- Ge diffusion along the coincidence-site-lattice interface between Cu(111) and Ta-terminated WC-structured TaN(0001), matched at 4:3 surface cells, rotated by 30°, TaN strained by -0.6% and -0.6%: r2SCAN meta-GGA (remark: this method missed its lab check; an idealized interface) E_m of the substitutional Ge–Cu vacancy pair along [-101] 0.62 eV, E_m of the substitutional Ge–Cu vacancy pair along [1-21] 0.62 eV